DFT results

Cr3Ga contact to ZnTe(001) by r²SCAN => interface energy 1.62 J/m²
Zn3P2(101)/GaGeTe(0001) stack by r2SCAN+rVV10 => interfacial work of separation 0.39 J/m², smallest cross-interface atomic separation 2.80 Å, interface dipole potential 0.71 eV
ScGa2 on ZnTe(001) by r²SCAN => interface energy 0.07 J/m²
Ru7B3(10-10)/SiO2(100) [I-42d] stack by r2SCAN+rVV10 => smallest cross-interface atomic separation 1.41 Å
BaF2(111)/Ti(0001) stack by r2SCAN+rVV10 (remark: this method missed its lab check) => clamped-ion relative permittivity of the film in the thickness direction 2.30
YIr2 contact to BP(001) by r²SCAN => interface energy 1.19 J/m²
P6/mmm TaB2(10-12) on P-1 Fe3Al2Si3(001) by r2SCAN+rVV10 => smallest cross-interface atomic separation 2.08 Å, interface dipole potential -0.43 eV
LaScO3(100)/Fe(110) stack by r2SCAN+rVV10 (remark: an idealized interface; this method failed its lab check) => inverse interfacial capacitance density at fixed ionic positions -1.1 m²/F, frozen-ion interfacial contribution to the equivalent oxide thickness -0.4 Å
PdSb2(100) contact on GaAs(100) by r2SCAN+rVV10 with HSE06 band edges (remark: this method failed a lab check: a barrier's change between two metals on one substrate) => n-type SBH 0.87 eV, p-type SBH 0.43 eV
largely disordered Pd3Ca gate on a-Al2O3, with 7 interfacial O atoms per nm² by r²SCAN (remark: a learned potential made the glass) => Φm of the separated electrode 2.993 eV
ScPSe4 (2L) by r2SCAN+rVV10 (remark: this method failed a lab check: work of separation) => work of adhesion 0.249 J/m²
Zn contact to ZnSe(110) by r2SCAN with HSE06 band edges (remark: this method failed a lab check: a barrier's change between two contacts on one III–V crystal; this method failed a lab check: a barrier's change between two nitrides or other such compounds on Si or Ge) => n-type SBH 0.70 eV, p-type SBH 1.59 eV [lab value: Zn on ZnSe: Schottky barrier for electrons = 0.85 eV ((001) face, laterally homogeneous contact)]